- Pd<sub>2</sub>Ag<sub>5</sub>Al in #55: DFT (r2SCAN) theoretical energy gap 0.00 eV
- Sr<sub>3</sub>(BO<sub>3</sub>)P in #194, (10-11) slab, half a plane of P termination above Sr, from the bulk band edges: hybrid DFT (HSE06) conduction band minimum below the vacuum level 0.34 eV
- BiCuW<sub>2</sub>O<sub>8</sub> in #2, V<sub>Bi</sub>: r2SCAN with HSE06 band edges (remark: further charges may be stable) zero-phonon transition energy for electron capture by the q = -2 defect 1.76 eV, reorganization energy for electron capture by the q = -2 defect 0.48 eV, mean phonon energy of the q → q − 1 electron-capture transition with q = -2 54 meV, lower bound to the Huang-Rhys S factor for electron capture at a centre in charge state -2 8.9, classical electron capture barrier for charge state -2 0.85 eV, peak emission energy E<sub>em</sub> for electron capture at charge -2 (if radiative) 1.28 eV
- SiC in P63mc, Al migration by the vacancy mechanism, 4H, on Si's site, paired with a vacancy of Si, charge -1, unpaired electrons: 2: DFT (r2SCAN) ΔE<sub>m</sub> for migration in the (0 0 1) plane 4.77 eV, highest saddle-point energy for solute jumps 3.68 eV, upper limit of the migration energy for three-dimensional diffusion 5.17 eV
- Mg2InPN4 in Pmn21, N vacancy, site 4b at 0.21 0.82 0.1: DD-RSH-CAM (0/−) level relative to the valence band maximum 3.56 eV, (0/−) level's depth below the conduction band minimum 0.35 eV
- BaVP in #129: r2SCAN+rVV10 mean atomic volume 26.7 Å³ per atom
- Cu<sub>2</sub>AlBS<sub>4</sub> in #82, Si<sub>B</sub>: r2SCAN with HSE06 band edges FWHM at 300 K of the luminescence from hole capture by a centre of charge -1 0.47 eV
- TbAgAs<sub>2</sub> in #62, (100) slab, half a plane of As termination above Tb: DFT (r2SCAN) work function 5.08 eV
- B-Ta<sub>2</sub>O<sub>5</sub>: DFT (r2SCAN) Ta–O nearest-neighbor distance 1.84 angstrom
- CrNb<sub>2</sub>Se<sub>4</sub> in #12, (100) slab, half a plane of Cr termination above Se: DFT (r2SCAN) surface energy 0.72 J/m2
- Y3CuGeS7 in P63, S vacancy, site 6c at 0.1 0.58 0.26, in the growth that favours it most: r2SCAN with HSE06 band edges (remark: further charges may be stable) formation energy in the +2 charge state with the Fermi level at the valence band maximum -0.48 eV, formation energy in the +1 charge state with the Fermi level at the valence band maximum 0.61 eV, formation energy in the 0 charge state with the Fermi level at the valence band maximum 1.08 eV
- c-Zr<sub>3</sub>N<sub>4</sub>, Si<sub>N</sub>: DD-RSH-CAM (3+/+) level relative to the valence band maximum 0.99 eV, (3+/+) level's depth below the conduction band minimum 0.46 eV, (+/−) level relative to the valence band maximum 1.28 eV, (+/−) level's depth below the conduction band minimum 0.17 eV
- C49 HfSi<sub>2</sub>, dilute As dopant: DFT (r2SCAN) (remark: it replaces Si) enthalpy of solution at saturation 0.86 eV, relaxation volume ΔV<sub>rel</sub> 3.7 Å³ per solute atom
- Mo<sub>2</sub>MnB<sub>2</sub> in #127, (201) slab, B termination above Mo: DFT (r2SCAN) work function 4.62 eV
- T-YTaO<sub>4</sub>, N<sub>O</sub>, defect formation energy minimized over growth conditions: r2SCAN with HSE06 band edges (remark: further charges may be stable) formation energy (E<sub>F</sub> = E<sub>g</sub>/2) 1.33 eV
- Sc<sub>0.5</sub>La<sub>0.5</sub>Pd<sub>3</sub> in #221, random mixed crystal: DFT (r2SCAN) mean atomic volume 17.1 Å³ per atom
- PrPdZn in #189, (10-10) slab, Pd termination above Pr and, on the other side, Zn termination above PrPdZn: DFT (r2SCAN) mean surface excess energy per unit area 1.14 J/m2, tensile surface stress averaged over both faces and all in-plane directions 0.2 N/m
- Ba<sub>7</sub>Bi<sub>3</sub>O<sub>2</sub> in #139, (103) slab, half a plane of Bi termination above Ba: r2SCAN+rVV10 work function 2.19 eV
- HoVO4 in I41/amd, (101) surface, ending in Ho over 2 O: DFT (r2SCAN) surface energy 1.10 J/m2
- SrAgAsO<sub>4</sub> in #63, (010) slab, half a plane of O termination above Ag: DFT (r2SCAN) surface energy 0.64 J/m2
- andalusite (Al<sub>2</sub>SiO<sub>5</sub>), Si<sub>i</sub>: hybrid DFT (HSE06) (0/−) level relative to the valence band maximum 5.28 eV, (0/−) level's depth below the conduction band minimum 1.55 eV, (−/2−) level relative to the valence band maximum 5.76 eV, (−/2−) level's depth below the conduction band minimum 1.07 eV, (2−/3−) level relative to the valence band maximum 6.71 eV, (2−/3−) level's depth below the conduction band minimum 0.12 eV
- MnPd<sub>0.5</sub>Ni<sub>0.5</sub> in #123, random mixed crystal: DFT (r2SCAN) site-averaged size of the atomic-sphere spin moment on manganese 3.87 μ_B
- wurtzite BeO in #186, Li<sub>Be</sub>-H<sub>i</sub> pair: hybrid DFT (HSE06) E<sub>b</sub> (Li<sub>Be</sub><sup>×</sup> + H<sub>i</sub><sup>•</sup> -> (Li<sub>Be</sub>-H<sub>i</sub>)<sup>•</sup>, > 0 is attractive) 0.41 eV, E<sub>b</sub> (Li<sub>Be</sub>′ + H<sub>i</sub><sup>•</sup> -> (Li<sub>Be</sub>-H<sub>i</sub>)<sup>×</sup>, > 0 is attractive) 1.16 eV, E<sub>b</sub> (Li<sub>Be</sub>′ + H<sub>i</sub>′ -> (Li<sub>Be</sub>-H<sub>i</sub>)′′, > 0 is attractive) -0.44 eV
- CuAlP<sub>2</sub>Se<sub>6</sub> in #146, Br<sub>Se</sub>, Wyckoff site 9b, x = 0.01, y = 0.35, z = 0.15, growth conditions minimizing the defect formation energy: r2SCAN+rVV10 with HSE06 band edges formation energy in the +1 charge state with the Fermi level at the valence band maximum 0.26 eV, formation energy in the 0 charge state with the Fermi level at the valence band maximum 1.34 eV, formation energy in the -1 charge state with the Fermi level at the valence band maximum 2.48 eV